First-principles data

PBE run on 4H-SiC, N_C (site 2 of 2), under -1% of biaxial strain in the (0001) plane, 1 in 16 finished: ΔE_sub = 0.09 eV
PBE+D3(BJ) run on AgCuAl (#156), neutral Ag_Cu, 27-atom cell, from the pure elements (remark: doubtful: it includes the strain energy of another functional's geometry) finished: E_f = 0.05 eV